{"compound": "tetragonal BaLi2Cl4", "space_group": "I-42m, tetragonal", "method": "r²SCAN+rVV10", "volume [Å³ per atom]": 24}
{"compound": "EuCO3", "space_group": "Pnma", "method": "r²SCAN", "volume [Å³ per atom]": 13}